With MACE-MPA-0 (machine-learned potential), we obtain for AuCu3-type LuGa3 a polycrystalline P-wave velocity of 3.901 km s⁻¹, a transverse sound velocity vt of the polycrystalline aggregate of 2.269 km s⁻¹ and a θD from the mean sound velocity of 282.7 K. Experimentally, it has a Debye temperature of 187 K (AuCu3 type, single crystal, Bloch-Grüneisen fit to resistivity).